Na5Au3Hf4O12 (C2/m, no. 12) by r²SCAN -> formation energy -2.49 eV per atom
Zr2Tl2N (P-3m1, no. 164) by r²SCAN -> formation energy -0.74 eV per atom
W2AlB2 (P42/nmc, no. 137) by r²SCAN -> formation energy -0.34 eV per atom
RbNi12CuZn9Sb2 (P4mm, no. 99) by r²SCAN -> formation energy -0.23 eV per atom
Sc5Ti4N7 (P-3m1, no. 164) by r²SCAN -> formation energy -1.84 eV per atom
ThZr2 (P6/mmm, no. 191) by r²SCAN+rVV10 -> formation energy 0.13 eV per atom
GdGaTiO5 (Pbam, no. 55) by r²SCAN+U -> formation energy -3.17 eV per atom
InGaN2 (P-4m2, no. 115) by r²SCAN -> formation energy -0.32 eV per atom
stannic oxide (Pbca, no. 61) by HSEsol -> formation energy -1.72 eV per atom; vs experiment: SnO2 (tetragonal, P42/mnm): formation enthalpy -581 kJ/mol (293 K)
disilicon carbide (I-42d, no. 122) by r²SCAN -> formation energy 0.07 eV per atom
CaLaAlTiO6 (R3, no. 146) by r²SCAN -> formation energy -3.52 eV per atom
GdNi3 (P3m1, no. 156) by r²SCAN -> formation energy -0.29 eV per atom
BaMn2Co4Ge2 (P4/mmm, no. 123) by r²SCAN -> formation energy -0.17 eV per atom
sodium trisilicate (Aem2, no. 39) by r²SCAN -> formation energy -2.79 eV per atom
RbAlTiO4 (Pna21, no. 33) by r²SCAN+rVV10 -> formation energy -3.08 eV per atom
MgZn2Be2Te5 (I-4m2, no. 119) by SCAN -> formation energy -0.53 eV per atom
Sn7Ge15IrO44(AsO4) (P1, no. 1) by r²SCAN -> formation energy -1.68 eV per atom
MnScN2 (C2/m, no. 12) by r²SCAN -> formation energy -1.34 eV per atom
GdZn7Ni11AlO32 (Cm, no. 8) by r²SCAN+U -> formation energy -1.26 eV per atom
GeSbTe3 (R-3m), no spin by r²SCAN+rVV10 -> formation energy -0.07 eV per atom
CaScO2 (R-3m, no. 166) by r²SCAN -> formation energy -3.14 eV per atom
RaTaO3 (Pm-3m, no. 221) by r²SCAN+rVV10 -> formation energy -3.12 eV per atom
MgRh4ZnTe2 (P4mm, no. 99) by r²SCAN -> formation energy -0.39 eV per atom
CaBeBCN (P4/mbm, no. 127) by r²SCAN -> formation energy -0.84 eV per atom